First-principles data

(CH₃)₂NNH₂* → CH₃N(CH₂)NH₂* + H* on Ru(0001) at a MeCp precoverage of 1.9 nm⁻² (surface cell area 1.59 nm²) was studied in RPBE//rev-vdW-DF2 (remark: any barrier to entering the layer is left out), where its ETS relative to the gas-phase reactant equals 0.97 eV.